First-principles data

According to rev-vdW-DF2, solid C4HF10Sb (SMILES FC(F)(F)[C](F)(F)[SbH][C](F)(F)C(F)(F)F) (molecular solid, space group P21/c, 4 f.u. per primitive cell, ordered approximation to the disordered crystal) has a Sb-C bond length (avg.) of 2.271 Å, a minimum intermolecular Sb–F distance of 3.45 Å, a minimum intermolecular Sb–H distance of 3.57 Å and a shortest F···F contact between neighboring molecules of 2.90 Å.